DFT results

We ran DFT-r2SCAN on MgCoSi in No. 91 (spin-restricted) and found that its B0 is 130 GPa.

When HfCuGe in No. 194 (spin-restricted) is calculated with DFT-r2SCAN, the B0 is 149 GPa.

We ran DFT-r2SCAN on Na6CdCl8 in Fm-3m and found that its B0 is 23 GPa.

When SrLuCuTe₃ in No. 63 is calculated with r2SCAN+rVV10, the B0 is 45 GPa.

When Tl₃AsS₃ in No. 160 is calculated with r2SCAN+rVV10, the B0 is 26 GPa.

When RbBi2CuTeSe3 in Cmcm is calculated with r2SCAN+rVV10, the B0 is 41 GPa.

When ScInSn₂ in No. 123 is calculated with DFT-r2SCAN, the B0 is 65 GPa.

When DyNi₄In in No. 216 is calculated with DFT-PBE, the B0 is 134 GPa.

We ran r2SCAN+rVV10 on CsAuBiAs in No. 20 and found that its B0 is 23 GPa.

We ran DFT-r2SCAN on Mo2ReSi6 in I4/mmm and found that its B0 is 227 GPa.

When SmSiO2N in P4/mmm is calculated with DFT-PBE, the B0 is 235 GPa.

We ran r2SCAN+rVV10 on KAl(CO₃)₂ in No. 167 and found that its B0 is 73 GPa.

When LiTaCo₂H₆ in No. 47 (spin-restricted) is calculated with DFT-r2SCAN, the B0 is 147 GPa.

We ran DFT-r2SCAN on Li2MgPb in F-43m and found that its B0 is 34 GPa.

When ScW₃Re₂B₄ in No. 131 is calculated with DFT-r2SCAN, the B0 is 317 GPa.

When rutile TiO₂ in No. 136 is calculated with r2SCAN+U, the B0 is 234 GPa. In experiments on TiO2 (P42/mnm), the bulk modulus is 210.6 GPa (rutile, 298 K, Reuss value from single-crystal elastic constants).

We ran r2SCAN+rVV10 on AgIn₃As₂Te₂ in No. 115 and found that its B0 is 51 GPa.

When Ba2Sc2O5 in P4/nmm is calculated with DFT-r2SCAN, the B0 is 87 GPa.

We ran DFT-PBE on NiAs2O6 in P-31m and found that its B0 is 149 GPa.

We ran r2SCAN+rVV10 on K₄Nb₄V₂O₁₇ in No. 164 and found that its B0 is 76 GPa.

We ran DFT-r2SCAN on PdInSn in No. 166 (spin-restricted) and found that its B0 is 86 GPa.

When Dy4Ir7Sn6 in Im-3m is calculated with DFT-r2SCAN, the B0 is 153 GPa.

We ran DFT-r2SCAN on NiB in No. 141 and found that its B0 is 277 GPa.

When LaZnIn in No. 186 is calculated with DFT-r2SCAN, the B0 is 60 GPa.